DFT results

DFT (PBE) predicts that a 2D form of platinum telluride (PtTe₂) has an electron affinity of 4.04 eV.
In experiments on SiO2 (P3221), the band gap is 8.9 eV (hexagonal, direct). GW (G₀W₀@PBE) predicts that α-quartz SiO₂ has a calculated band gap of 8.70 eV.